First-principles data

## interstitial H in amorphous In-Hf-Zn oxide (In:Hf:Zn = 3:1:2), 145-atom sample no. 3
HISS + transition-state theory with r²SCAN prefactors results
remark: a learned potential made the glass; the activation energy is too high, to judge by measurements on In-Ga-Zn oxides
log D (base 10, D in cm²/s) for the +1 charge state at 100 °C: -19.2
log D (base 10, D in cm²/s) for the +1 charge state at 200 °C: -15.4
log D (base 10, D in cm²/s) for the +1 charge state at 300 °C: -12.9
log D (base 10, D in cm²/s) for the +1 charge state at 400 °C: -11.2

## H_i in a-In-Zn-O (In:Zn = 5:1), model 3 (174 atoms/cell)
r²SCAN + transition-state theory results
remark: a learned potential made the glass; the activation energy is too high, to judge by measurements; corrected for the glass's own relaxation
lg(D / cm² s⁻¹) at 400 °C, Fermi level at E_C, with trapping at charge -1: -9.3

## interstitial hydrogen in low-density amorphous InGaZnO4 (4.75 g/cm³), model 4 (168 atoms/cell)
r²SCAN + transition-state theory results
remark: a learned potential made the glass; the activation energy is too high, to judge by measurements
lg(D / cm² s⁻¹) at 100 °C, Fermi level at E_C, with trapping at charge -1: -15.8
lg(D / cm² s⁻¹) at 200 °C, Fermi level at E_C, with trapping at charge -1: -12.8
lg(D / cm² s⁻¹) at 300 °C, Fermi level at E_C, with trapping at charge -1: -10.9
lg(D / cm² s⁻¹) at 400 °C, Fermi level at E_C, with trapping at charge -1: -9.5

## hydrogen interstitial (H_i) in a-In-Ga-Zn-O with In:Ga:Zn = 1:1:2, mean across samples
HSE06 + transition-state theory with r²SCAN prefactors results
remark: a learned potential made the glass; the activation energy is too high, to judge by measurements
lg(D / cm² s⁻¹) at 100 °C, Fermi level at E_C, with trapping at charge -1: -17.4
lg(D / cm² s⁻¹) at 200 °C, Fermi level at E_C, with trapping at charge -1: -14.0

## interstitial H in amorphous In-Zn oxide (In:Zn = 2:1), 168-atom sample no. 8
r²SCAN + transition-state theory results
remark: a learned potential made the glass; the activation energy is too high, to judge by measurements; corrected for the glass's own relaxation
log D (base 10, D in cm²/s) for the +1 charge state at 100 °C: -17.1
log D (base 10, D in cm²/s) for the +1 charge state at 200 °C: -13.7
log D (base 10, D in cm²/s) for the +1 charge state at 300 °C: -11.5
log D (base 10, D in cm²/s) for the +1 charge state at 400 °C: -9.9